First-principles data

crystal  case  functional  result
gaseous MnCp(C2H4)(CO)2⁻  doublet, in loosely held pieces, anion of: dicarbonyl(cyclopentadienyl)(ethylene)manganese  ωB97X-D3(BJ)  Hirshfeld charge on the Mn atom -0.03 e; Hirshfeld spin population on the Mn atom 1.29
gaseous MnCp(CO)(CNMe)⁻  doublet, anion of: carbonyl(cyclopentadienyl)(methyl isocyanide)manganese  ωB97X-D3(BJ)  Hirshfeld charge on the Mn atom -0.01 e; Hirshfeld charge on the cyclopentadienyl ligand -0.31 e; Hirshfeld charge on the carbonyl ligand -0.31 e; Hirshfeld charge on the methyl isocyanide ligand -0.38 e; Hirshfeld spin population on the Mn atom 1.48; Hirshfeld spin population on the cyclopentadienyl ligand 0.05